Simulation summary

Formula & Symmetry & Method & Calculated width of the largest electronic gap close to E$_F$ [eV] & Calculated HOMO-LUMO energy gap ΔE$_{HL}$ [eV] \\
\hline
tetragonal Cs$_4$KCuO$_2$Se & P4/mmm & PBEsol+D3(BJ) & 0.761 & 0.761 \\